DFT results

Task: estimate the HSE06 hybrid DFT result for V_N near the Si$_{3}$N$_{4}$/Al$_{0.25}$Ga$_{0.75}$N interface on the polar faces of Al$_{0.25}$Ga$_{0.75}$N (d = 0.8 Å from interface 2 into Al$_{0.25}$Ga$_{0.75}$N, (000$\bar{1}$) N-face of Al$_{0.25}$Ga$_{0.75}$N abutting Si$_{3}$N$_{4}$, NN: 3 Ga + 1 Si) (remark: one site in one model; one charge is only metastable; not converged with the cell's size; this method missed its lab check).
Answer: transition level above valence band of Al0.25Ga0.75N (-2/-3) 4.41 eV, transition level below conduction band of Al0.25Ga0.75N (-2/-3) -0.69 eV, transition level above valence band of amorphous Si3N4 (-2/-3) 3.93 eV and transition level below conduction band of amorphous Si3N4 (-2/-3) 0.52 eV